monoclinic AlSr2GeAs (P21/m) was studied in MACE-MPA-0 (machine-learned potential), where its ΔE_f equals -0.69 eV per atom. Within r2SCAN, tetragonal ReKClF5 (I4mm) is found to have a ΔE_f of -2.33 eV per atom. monoclinic Ni2Fe3Mn2 (C2/m) was studied in PET-OMat-S (machine-learned potential) (remark: not the ground state), where its ΔE_f equals 0.04 eV per atom. monoclinic V3NbO10 (Pm) was studied in rVV10, where its ΔE_f equals -2.53 eV per atom. Within MACE-MPA-0 (machine-learned potential), In5GaP4As2 (Cm) is found to have a ΔE_f of -0.26 eV per atom. monoclinic Sc3Y2SiTe5 (C2/m) was studied in PBEsol, where its ΔE_f equals -1.21 eV per atom. Within PBEsol, tetragonal Y3PSb2 (I4/mmm) is found to have a ΔE_f of -1.31 eV per atom. Within HSE06, rhombohedral ordered Cd0.25Zn0.75O (R-3m) (remark: doubtful: it includes the strain energy of another functional's geometry) is found to have a ΔE_f of -1.29 eV per atom.